First-principles data

Calculations on HfZrMoN3 (P3m1, no. 156) with DFT (PBEsol) yield a formation energy per atom of -1.41 eV per atom.

With PET-OMAD-S (machine-learned potential), we obtain for Mg3Ag13 (P4mm, no. 99) ((001) in-plane biaxial strain of -2%) a strain-induced change in total energy of 5.203 meV atom⁻¹ and a mean in-plane stress σ∥ (positive = tensile) of -2.566 GPa.

Calculations on Ba2InTaO6 (P4/mmm) with DFT (PBEsol) yield a mass density of 7.773 g/cc, a mean nearest-neighbour (NN) spacing of 2.174 Å, a unit cell dimension a of 4.112 Å, a cell length c of 8.419 Å and a ⟨d⟩ from the Ta site to its 2 NNs of 1.935 Å.

Calculations on NiPd3Ge4 (Pm) with DFT (PBEsol) yield a V/N of 15.2 Å³/atom.

With PBE+D3, we obtain for PbCu2 (I4/mmm) a DOS near EF (about ±0.2 eV) of 0.404 states/eV per atom and a ⟨vF⟩ of 9.301 10⁵ m/s.

With PET-OMat-S (machine-learned potential), we obtain for hcp Al (P63/mmc, no. 194) (remark: without LO-TO splitting) a highest optical phonon frequency at Γ of 286 cm-1.

With PET-OMat-S (machine-learned potential), we obtain for AsP2 (Pa-3, no. 205) (remark: doubtful: it includes the strain energy of another functional's geometry) a relative energy vs. the P21/m polymorph of -15.46 meV atom⁻¹.

Calculations on a two-dimensional (2D) nanosheet of Hf4S4Te3Se with DFT (PBEsol) yield a work function φ of 4.73 eV.

Calculations on CuInTe2 (P4/mmm, no. 123) with DFT (PBE) yield a DOS near EF (about ±0.2 eV) of 0.518 states/eV per atom, a ⟨vF⟩ of 6.745 10⁵ m/s, a Voigt–Reuss–Hill shear modulus of 25.68 GPa, an E_Hill of 66.38 GPa and a relative energy vs. the P3m1 polymorph of 190.7 meV atom⁻¹. In experiments on CuInTe2 (chalcopyrite, I-42d), the Young's modulus is 64 GPa (ultrasound).

With DFT (PBE), we obtain for Mg2ScTa (Pmm2, no. 25) ((001) biaxial strain, ε∥ = +2.4%, ε⊥ = 0) a calculated Eg of 0.00 eV.

With DFT (PBE), we obtain for ordered Ge1.5Si1.5N4 (Pm, no. 6) a shortest bond length from Ge to its first coordination sphere of 1.833 Å and a first-shell Ge bond distance (max.) of 1.879 Å.

With PET-OMat-S (machine-learned potential), we obtain for Ir3Ni3GeSi2 (P-6, no. 174) a Voigt–Reuss–Hill shear modulus of 71.30 GPa, an E_Hill of 193.1 GPa, a single-crystal elastic constant C11 of 284.9 GPa, a single-crystal elastic constant C12 of 170.3 GPa, a single-crystal elastic constant C13 of 190.0 GPa and a single-crystal elastic constant C33 of 319.8 GPa.